First-principles data

Q: What does PBEsol, harmonic give for Ba2AcNbO6 in Fm-3m?
A: The lowest optical phonon at Γ (negative if imaginary) by PBEsol is -171 cm⁻¹, the highest phonon at Γ without the LO shift by PBEsol is 800 cm⁻¹, the lowest phonon among the waves that double the cell (negative if imaginary) by PBEsol is -156 cm⁻¹, the most imaginary phonon (negative, or 0 if there is none) by PBEsol is -171 cm⁻¹, the top of the phonon spectrum by PBEsol is 800 cm⁻¹ and the frequency of the octahedra's tilt (negative if imaginary) by PBEsol is -171 cm⁻¹.

Task: estimate the PBEsol, harmonic result for LiTlPo in Pnma, no. 62.
Answer: lowest optical phonon at Γ (negative if imaginary) by PBEsol 20 cm⁻¹, highest phonon at Γ without the LO shift by PBEsol 285 cm⁻¹, lowest phonon among the waves that double the cell (negative if imaginary) by PBEsol 16 cm⁻¹, most imaginary phonon (negative, or 0 if there is none) by PBEsol 0 cm⁻¹, top of the phonon spectrum by PBEsol 290 cm⁻¹ and mean phonon frequency by PBEsol 116 cm⁻¹

Q: What does PBEsol, harmonic give for Cs2Ce(PO4)2 in P-3m1, no. 164?
A: The lowest optical phonon at Γ (negative if imaginary) by PBEsol is -22 cm⁻¹, the highest phonon at Γ without the LO shift by PBEsol is 1123 cm⁻¹, the lowest phonon among the waves that double the cell (negative if imaginary) by PBEsol is -23 cm⁻¹, the most imaginary phonon (negative, or 0 if there is none) by PBEsol is -23 cm⁻¹ and the top of the phonon spectrum by PBEsol is 1134 cm⁻¹.

Task: estimate the PBEsol, harmonic result for CaLu2O2F4 in P-3m1, no. 164.
Answer: lowest optical phonon at Γ (negative if imaginary) by PBEsol 95 cm⁻¹, highest phonon at Γ without the LO shift by PBEsol 535 cm⁻¹, lowest phonon among the waves that double the cell (negative if imaginary) by PBEsol 41 cm⁻¹, most imaginary phonon (negative, or 0 if there is none) by PBEsol 0 cm⁻¹, top of the phonon spectrum by PBEsol 573 cm⁻¹ and mean phonon frequency by PBEsol 276 cm⁻¹

Task: estimate the PBEsol, harmonic result for CsAl2F7 in P4/mmm, no. 123.
Answer: lowest optical phonon at Γ (negative if imaginary) by PBEsol 23 cm⁻¹, highest phonon at Γ without the LO shift by PBEsol 765 cm⁻¹, lowest phonon among the waves that double the cell (negative if imaginary) by PBEsol -58 cm⁻¹, most imaginary phonon (negative, or 0 if there is none) by PBEsol -58 cm⁻¹ and top of the phonon spectrum by PBEsol 790 cm⁻¹

Q: What does PBEsol, harmonic give for barium hexathiohypodiphosphate (Ba2P2S6) in P2_1/c, no. 14?
A: The lowest optical phonon at Γ (negative if imaginary) by PBEsol is 51 cm⁻¹, the highest phonon at Γ without the LO shift by PBEsol is 596 cm⁻¹, the lowest phonon among the waves that double the cell (negative if imaginary) by PBEsol is 31 cm⁻¹, the most imaginary phonon (negative, or 0 if there is none) by PBEsol is 0 cm⁻¹, the top of the phonon spectrum by PBEsol is 611 cm⁻¹ and the mean phonon frequency by PBEsol is 233 cm⁻¹.

Task: estimate the PBEsol, harmonic result for TlAuS2 in P4/mbm (element: Tl).
Answer: lowest optical phonon at Γ (negative if imaginary) by PBEsol -19 cm⁻¹, highest phonon at Γ without the LO shift by PBEsol 323 cm⁻¹, lowest phonon among the waves that double the cell (negative if imaginary) by PBEsol -14 cm⁻¹, most imaginary phonon (negative, or 0 if there is none) by PBEsol -19 cm⁻¹ and top of the phonon spectrum by PBEsol 336 cm⁻¹

Task: estimate the PBEsol, harmonic result for Ag5BiSe4 in Cmc2_1, no. 36.
Answer: lowest optical phonon at Γ (negative if imaginary) by PBEsol 17 cm⁻¹, highest phonon at Γ without the LO shift by PBEsol 202 cm⁻¹, lowest phonon among the waves that double the cell (negative if imaginary) by PBEsol 15 cm⁻¹, most imaginary phonon (negative, or 0 if there is none) by PBEsol 0 cm⁻¹, top of the phonon spectrum by PBEsol 202 cm⁻¹ and mean phonon frequency by PBEsol 98 cm⁻¹

Task: estimate the PBEsol, harmonic result for Cs2PbF6 in Fm-3m, no. 225.
Answer: lowest optical phonon at Γ (negative if imaginary) by PBEsol -9 cm⁻¹, highest phonon at Γ without the LO shift by PBEsol 489 cm⁻¹, lowest phonon among the waves that double the cell (negative if imaginary) by PBEsol 20 cm⁻¹ and top of the phonon spectrum by PBEsol 492 cm⁻¹

Q: What does PBEsol, harmonic give for NbBeB in P-6m2, no. 187?
A: The lowest optical phonon at Γ (negative if imaginary) by PBEsol is 410 cm⁻¹, the highest phonon at Γ without the LO shift by PBEsol is 830 cm⁻¹, the lowest phonon among the waves that double the cell (negative if imaginary) by PBEsol is 200 cm⁻¹, the most imaginary phonon (negative, or 0 if there is none) by PBEsol is 0 cm⁻¹, the top of the phonon spectrum by PBEsol is 866 cm⁻¹ and the mean phonon frequency by PBEsol is 490 cm⁻¹.

Q: What does PBEsol, harmonic give for Dy3Te2S3 in C2/m, no. 12?
A: The lowest optical phonon at Γ (negative if imaginary) by PBEsol is 41 cm⁻¹, the highest phonon at Γ without the LO shift by PBEsol is 317 cm⁻¹, the lowest phonon among the waves that double the cell (negative if imaginary) by PBEsol is 30 cm⁻¹, the most imaginary phonon (negative, or 0 if there is none) by PBEsol is 0 cm⁻¹, the top of the phonon spectrum by PBEsol is 326 cm⁻¹ and the mean phonon frequency by PBEsol is 152 cm⁻¹.

Task: estimate the PBEsol, harmonic result for LiVN2 in Pna2_1, no. 33.
Answer: lowest optical phonon at Γ (negative if imaginary) by PBEsol 162 cm⁻¹, highest phonon at Γ without the LO shift by PBEsol 911 cm⁻¹, lowest phonon among the waves that double the cell (negative if imaginary) by PBEsol 101 cm⁻¹, most imaginary phonon (negative, or 0 if there is none) by PBEsol 0 cm⁻¹, top of the phonon spectrum by PBEsol 934 cm⁻¹ and mean phonon frequency by PBEsol 426 cm⁻¹